First-principles data

At the DFT (r2SCAN) level, tetragonal AlNiSc2 [P4/mmm] shows a perceptual lightness L* of 74, a color coordinate a* of 1, a yellowness (b*) of -1 and a C* (CIELAB color) of 2.

According to DFT (r2SCAN), orthorhombic Ag2Sb2Y [Cmcm] has a perceptual lightness L* of 74, a color coordinate a* of 0.00, a yellowness (b*) of -1 and a C* (CIELAB color) of 1.